Calculated properties

According to r2SCAN+SOC, AgGaAl4S8 (P-42m) has a band gap E$_g$ including spin-orbit coupling (r2SCAN) of 2.30 eV.